Simulation summary

[r2SCAN+rVV10] (NO)(B2F7) in No. 1, (100) facet (remark: perhaps lowered by a distortion): surface energy σ = 0.5 J/m²
[DFT (r2SCAN)] Ti9O2N4 in No. 165: total magnetic moment per atom = 0.0 Bohr magnetons per atom